DFT results

With DFT-PBEsol, we obtain for Ta2Hf2CN3 (Cmmm) a cell volume per atom of 11.1 Å³/atom.
Calculations on PbNiCa (P4/nmm) with DFT-HSE06 yield a cell volume per atom of 23.7 Å³/atom.